We ran r2SCAN+rVV10 on Ga2ZrI6 (R-3) and found that its energy of formation is -0.74 eV per atom.
When Ca5Mg2Rh9B2 (P-6m2) is calculated with DFT-r2SCAN, the energy of formation is -0.51 eV per atom.
We ran r2SCAN+rVV10 on KCdP (P4/nmm) and found that its energy of formation is -0.48 eV per atom.
When CsIClF3 (Immm) is calculated with r2SCAN+rVV10, the energy of formation is -1.82 eV per atom.
We ran DFT-r2SCAN on Ca2YbBe3Si3 (P-6m2) and found that its energy of formation is -0.43 eV per atom.
When K4BeP2 (C2/m) is calculated with r2SCAN+rVV10, the energy of formation is -0.46 eV per atom.
When Hf2W3Fe (P63/mmc) is calculated with DFT-r2SCAN, the energy of formation is -0.09 eV per atom.
We ran r2SCAN+rVV10 on MgMnS2 (R-3m) and found that its energy of formation is -1.38 eV per atom.